LaTi₂Si₄ (#139) by PBEsol -> density of states within about 0.2 eV of the Fermi level 0.447 states/eV per atom
InGaTe2 (P4/mmm) by r2SCAN -> density of states within about 0.2 eV of the Fermi level 0.427 states/eV per atom, mean Fermi velocity 8.373 10⁵ m/s, Drude plasma energy (mean over directions) 5.994 eV, Drude plasma energy (in the basal plane) 6.373 eV, Drude plasma energy (along c) 5.153 eV, resistivity times mean free path, ρλ (mean over directions) 13.98 10⁻¹⁶ Ω m²
Cs₂RbWF₆ (#225) by LDA -> density of states within about 0.2 eV of the Fermi level 1.623 states/eV per atom
Ta₂WReP₄ (#187) by r2SCAN -> density of states within about 0.2 eV of the Fermi level 0.443 states/eV per atom
WB₂ (#166) by LDA -> density of states within about 0.2 eV of the Fermi level 0.299 states/eV per atom
Si4GeC3 (P-43m), +1.6% biaxial strain in the (001) plane, other dimensions held by PBEsol+D3(BJ)+SOC -> density of states within about 0.2 eV of the Fermi level 0.128 states/eV per atom
La₇Al (#225) by WC -> density of states within about 0.2 eV of the Fermi level 1.363 states/eV per atom
BaAgSn (#44) by MS1 -> density of states within about 0.2 eV of the Fermi level 0.312 states/eV per atom
SrPb₂Bi (#123), (110)-plane biaxial strain: -1.6% by vdW-DF-C09 -> density of states within about 0.2 eV of the Fermi level 0.568 states/eV per atom, mean Fermi velocity 6.207 10⁵ m/s, energy relative to the unstrained cell 3.870 meV/atom, mean in-plane stress, positive in tension -1.336 GPa
Sc4CSeS2 (P2/m) by HISS -> density of states within about 0.2 eV of the Fermi level 0.241 states/eV per atom
RhZn₂Al (#119) by r2SCAN -> density of states within about 0.2 eV of the Fermi level 0.313 states/eV per atom, mean Fermi velocity 6.319 10⁵ m/s, Drude plasma energy (mean over directions) 5.169 eV, Drude plasma energy (in the basal plane) 5.512 eV, Drude plasma energy (along c) 4.404 eV, resistivity times mean free path, ρλ (mean over directions) 12.90 10⁻¹⁶ Ω m²
MnHfH₆ (#166) by LDA -> density of states within about 0.2 eV of the Fermi level 0.329 states/eV per atom, spin polarisation near the Fermi level -93.50 %, largest spin moment on one atom 1.078 μB